## enol-Hacac adsorbed on clean AlN(10-10), coverage 1.08 per nm², intact
r2SCAN+rVV10 results
remark: at best metastable, as a reacted form is lower in r2SCAN+rVV10
minimum O-Al distance between adsorbate O and surface Al: 1.76 Å
minimum C-N distance between adsorbate C and surface N: 1.46 Å
largest Δr(C–O) upon adsorption: 0.262 Å
largest change in C–C bond distance upon adsorption: 0.127 Å
largest Δr(O–H) upon adsorption: -0.071 Å

## tBuOH adsorbed on amorphous Al2O3 with 7.2 OH per nm², coverage 0.90 per nm², intact
r2SCAN+rVV10 results
remark: one small patch, and a learned potential made the glass; the surface is metastable, as it has a lower form
minimum O-Al distance between adsorbate O and surface Al: 1.99 Å
largest Δr(C–O) upon adsorption: 0.034 Å
largest change in C–C bond distance upon adsorption: -0.010 Å

## iPrOH adsorbed on bare NiAl(110), coverage 1.08 per nm², intact
r2SCAN+rVV10 results
minimum O-Al distance between adsorbate O and surface Al: 1.98 Å
largest Δr(C–O) upon adsorption: 0.050 Å
largest change in C–C bond distance upon adsorption: -0.012 Å